When Re on Si's site in diamond cubic Si (Fd-3m) (net spin 1 μB at charge 0 and 0 μB at charge -1) is calculated with DFT (r2SCAN) (remark: this method missed its lab check), the acceptor ionization energy (1−/0) is 0.21 eV and the E_c − ε(1−/0) is 0.56 eV. In experiments on Si (Fd-3m), the defect level below the conduction band is 0.07 eV (single crystal, for Re, acceptor, DLTS).